Computed values

r²SCAN+rVV10 run on NbSeF2 in P4/mmm, No. 123 finished: maximum local magnetic moment = 0.51 μ_B, magnetic polarization J = 0.00 T, magnitude of the spin polarization at the Fermi level = 0.00 %, lowest energy among non-FM spin configurations, referenced to FM = -17 meV per magnetic atom
r²SCAN+U run on Fe3Li2O5 in Pnna, No. 52 finished: maximum local magnetic moment = 3.71 μ_B, magnetic polarization J = 0.00 T, lowest energy among non-FM spin configurations, referenced to FM = -206 meV per magnetic atom
HSE06 run on bixbyite titanium(III) oxide in Ia-3, No. 206 (remark: the magnetic order is undecided) finished: maximum local magnetic moment = 0.71 μ_B, magnetic polarization J = 0.11 T, lowest energy among non-FM spin configurations, referenced to FM = -1 meV per magnetic atom
r²SCAN+U run on Cu4Fe2O5 in I-42d finished: maximum local magnetic moment = 3.67 μ_B, magnetic polarization J = 0.00 T, lowest energy among non-FM spin configurations, referenced to FM = -221 meV per magnetic atom